Computed values

Crystal & Space group & Case & Method & Result \\
\hline
(11-20) CuPt-ordered AsIn2P surface & - & 4.3 Å thin film & PET-OMat-S (machine-learned potential) & surface energy 0.4 J/m2 \\
NbS2Se2Te4W3 & Pm & - & PBE+D3(BJ) & density 8.767 g/cm³; mean distance to the nearest neighbour 2.549 Å; lattice constant a 5.872 Å; lattice constant b 3.368 Å; lattice constant c 13.19 Å; β of the conventional cell 90.61 ° \\